DFT results

| compound | symmetry | case | method | remark | result |
|---|---|---|---|---|---|
| alpha-Al2O3 | R-3c | Os on Al's site, net spin 3 μB at charge +2 and 2 μB at charge +1 | HISS + one-dimensional multiphonon theory with HSE06 coupling | depends on where the coupling is taken; such values missed their lab check badly, and real capture can be far faster | direct multiphonon capture cross-section at 300 K (hole capture at charge +1) 4.1e-23 cm² |
| elemental silicon | #227 | C_Si at a 60-degree perfect dislocation, Burgers vector 1/2⟨110⟩, line along ⟨110⟩, glide plane (111), core structure: glide set, with a 5/7 ring and its core atoms paired along the line, one defect per 15.4 Å of line | r²SCAN | - | distance from C to its nearest atom (in the bulk, charge 0) 2.01 Å; Löwdin charge of C (in the bulk, charge 0) -0.77 e; relaxation volume (in the bulk, charge 0) -25.1 Å³ |
| CuAl | #12 | interstitial Cl atom, β = 125° | RPBE | not checked against measurements; a host atom left its site as it relaxed | formation energy relative to that of Cl's most stable site (extreme Cu-rich limit, where a native defect costs no energy) 0.67 eV; formation energy relative to that of Cl's most stable site (extreme Al-rich limit, where a native defect costs no energy) 0.93 eV; formation energy relative to that of Cl's most stable site (chemical potentials midway between their two extremes) 0.73 eV |
| clean (001)-oriented C54 TiSi2 surface | - | C atom (bonded to H and 2 C, and to Ti of the surface; one of 4 alike) of intact adsorbed CoCp2, 0.64 nm⁻² coverage | RPBE ΔSCF on r2SCAN+rVV10 geometries | its lab check passed, but had no case like this; the thin slab distorts; the surface is metastable, as it has a lower form; partly dissociated, with a bond stretched by over 18% | core-level C 1s binding energy (from the Fermi level, calibrated to one measured line) 284.34 eV |
| gas-phase dissociative electron attachment e⁻ + Ga(allyl) → Ga⁻ + allyl | - | - | ωB97M-V//ωB97X-D3(BJ) | not checked against measurements; an atom's spin-orbit lowering may be too small | thermochemical threshold energy at 0 K 2.07 eV |
| the reaction CH3N(CH)CH2* → CH3N(CH)CH* + H* on Ni(111) | - | - | RPBE//rev-vdW-DF2 | - | activation barrier from the adsorbed reactant 0.59 eV |
| single gas-phase pair of neutral K and Bi atoms | - | lowest-lying state found, classical elastic scattering, repulsive part of the interaction, vs. relative kinetic energy | scalar-relativistic ωB97M-V | not checked against measurements | momentum-transfer cross section (at 100 eV) 5.17 Å²; momentum-transfer cross section (at 300 eV) 3.09 Å²; momentum-transfer cross section (at 1000 eV) 1.62 Å²; momentum-transfer cross section (at 3000 eV) 0.831 Å² |
| Zr5AlSb3 | #193 | structure optimized with r2SCAN | r²SCAN | - | product ρλ of resistivity and mean free path (constant mean free path, along a) 32.1 ×10⁻¹⁶ Ω m²; product ρλ of resistivity and mean free path (constant mean free path, along c) 27.9 ×10⁻¹⁶ Ω m²; product ρλ of resistivity and mean free path (constant mean free path, from the conductivity's mean over directions) 30.6 ×10⁻¹⁶ Ω m² |
| molybdenum | #229 | Mo vacancy at the (112) coherent twin boundary | r²SCAN | not checked against measurements; the reference site may not be converged | segregation energy (on the site nearest the fault plane, negative if bound) 0.144 eV; segregation energy (on the lowest site near the fault, negative if bound) -0.416 eV |
| WN | Pm-3m | dissolved Ti, rich limits set by the pure elements or spontaneous vacancies, ignoring other compounds | RPBE on r2SCAN geometries | not checked against measurements; this route is in doubt | equilibrium activation energy of diffusion as an interstitial, from its most stable site (W-rich) 6.05 eV; equilibrium activation energy of diffusion as an interstitial, from its most stable site (N-rich) 6.05 eV |
| α-quartz silicon(IV) oxide | #154 | Si monovacancy, charge -3, spin 1/2, about C1 symmetry, nucleus: Si with 4 O at 1.57 to 1.66 Å, 3.75 Å from the atom with the most spin | DD-PBE0 on HSE06 geometries | HSE06, which gave the structure, may spread the hole too far; the isotropic part lacks core polarization | isotropic ²⁹Si hyperfine coupling a -23.7 MHz; axial ²⁹Si hyperfine coupling b (A∥ = a + 2b) -3.68 MHz |
| gas-phase reaction SiMe(NMe2)3 + H2O → SiMe(NMe2)2(OH) + HNMe2 | - | - | transition-state theory on r2SCAN-D4//PBE0-D3(BJ) | not checked against measurements; the barrier from the reactants' complex may be much higher | log10 of the rate per molecule in s⁻¹ under 100 Pa of the co-reactant (200 °C) -7.7; log10 of the rate per molecule in s⁻¹ under 100 Pa of the co-reactant (300 °C) -6.0; log10 of the rate per molecule in s⁻¹ under 100 Pa of the co-reactant (400 °C) -4.8 |
| (0001) face of beta-Si3N4 carrying 6.0 NH2 sites and 6.0 NH sites per nm² | - | band of the symmetric N-H stretch of weakly hydrogen-bonded NH2 bonded to Si (the lower in wavenumber of 2 such; 2 modes per cell) at the reacting site after the step N-H* + MoCl5 → N-MoCl4* + HCl, lateral cell size 1.5 nm² | rev-vdW-DF2 | the product may have lower forms | mean length of the stretching bonds 1.026 Å |
| single gas-phase pair of neutral Cl and K atoms | - | lowest unrestricted SCF solution located | scalar-relativistic r2SCAN | - | net number of unpaired spins (1 Å apart) 2; net number of unpaired spins (1.1 Å apart) 0.00; net number of unpaired spins (1.2 Å apart) 0.00; net number of unpaired spins (1.3 Å apart) 2; net number of unpaired spins (1.4 Å apart) 2; net number of unpaired spins (1.5 Å apart) 0.00 |
| ferromagnetic Co(0001) slab with one Mo-for-Co substitution 4.0 Å below the surface | - | - | BEEF-vdW on rescaled rev-vdW-DF2 geometries | the same calculation in rev-vdW-DF2 missed its lab check on pure metals | substitution energy (Mo taken from solid Mo, Co returned to ferromagnetic solid Co) 0.79 eV |
| corundum-type gallia | - | - | r²SCAN | - | on-site force constant of Ga (softest direction) 15.2 eV/Å²; on-site force constant of Ga (intermediate direction) 19.5 eV/Å²; on-site force constant of Ga (stiffest direction) 19.5 eV/Å² |
| amorphous InGaZnO4 | - | O atom (of a hydroxyl; neighbours In at 2.18 Å (which has 5 O), In at 2.23 Å (6 O), In at 2.52 Å (6 O); H at 0.970 Å; 0.97 Å from the defect) at interstitial H (charge +1; as a hydroxyl; nearest metals In at 2.6 Å, In at 2.6 Å, In at 2.8 Å, Ga at 3.3 Å and In at 3.3 Å) | HSE06 on r2SCAN geometries | such values missed their lab check; a learned potential made the glass | quadrupole coupling C_Q of ¹⁷O -6.51 MHz; field-gradient asymmetry η 0.75 |
| the gas-phase dissociative electron attachment e⁻ + InMe2(OiPr) → InMe(OiPr)⁻ + CH3 | - | - | PBE0-D3(BJ)//ωB97X-D3(BJ) | not checked against measurements | thermochemical threshold energy at 0 K 0.85 eV |
| Cu2O(100) with 5.6 bridging OH per 100 Å² (model for the native oxide on copper) | - | tetrakis(dimethylamido)hafnium adsorbed on a full inhibitor layer of acetic acid (bound by AcOH + OH* → C2H3O2* + H2O; 5.6 per nm²), 1.43 nm² supercell, gas pressure 10 Pa | transition-state theory on r2SCAN+rVV10 | not checked against measurements; with estimated vibrations | log10 of the equilibrium fractional coverage by the intact molecule, ignoring reactions (250 °C) -14.4 |
| niobium subnitride | #162 | Ru diffusion via vacancies, substitutional on the Nb site, paired with V_Nb | RPBE on r2SCAN geometries | the same calculation in r2SCAN missed its lab check; a structure wasn't relaxed in its final electronic state | activation energy of diffusion at a fixed vacancy concentration 2.31 eV |
| non-crystalline In-Zn oxide of metal composition In:Zn = 1:2 | - | O atom (neighbours Zn at 1.91 Å (which has 3 O), Zn at 1.92 Å (4 O), Zn at 2.05 Å (4 O), In at 2.13 Å (6 O); 2.56 Å from the defect) at an O vacancy holding one H (charge +1; as H on metal; the missing O was bonded to 2 In and 2 Zn; nearest metals Zn at 1.9 Å, In at 2.1 Å, In at 2.3 Å, Zn at 2.9 Å and Zn at 3.5 Å) | r2SCAN ΔSCF | not checked against measurements; a learned potential made the glass; without the cell's charged background, about 0.2 eV higher per unit of positive charge | core-level O 1s binding-energy shift (relative to its element's mean in the defect-free film) 0.32 eV |
| HCOO adsorbed on Ru(0001) | - | simulation cell of 1.02 nm² in the surface plane | rev-vdW-DF2 | - | mean formation energy per adsorbate (9.8 per nm², against H2O(g), CH4(g) and H2(g)) 1.20 eV |
| gaseous SbFCl2 | - | - | PBE0-D3(BJ) | - | dipole moment 2.89 D; HOMO energy -8.85 eV; calculated HOMO-LUMO gap 6.84 eV; zero-point energy 11.1 kJ/mol; standard entropy at 298 K 336 J/(mol K); harmonic wavenumber of the strongest infrared band 367 cm-1 |
| bare (110)-oriented tungsten surface | - | ordered monolayer of the phosphonic acid C11H25O3P (R-PO(OH)2 → RPO3H* + ½ H2, R = undecyl) | optB88-vdW on rev-vdW-DF2 geometries | this kind of calculation missed its lab check | packing density with the lowest energy per molecule (out of 3.54, 4.04 and 4.72) 4.72 molecules/nm² |